{"compound": "SbI3Br2Cl6", "space_group": "P-1", "method": "optB86b-vdW", "E_f [eV atom⁻¹]": -0.48}
{"compound": "RbAl3Ge3", "space_group": "Pm-3n", "method": "r2SCAN+rVV10", "E_f [eV atom⁻¹]": -0.04}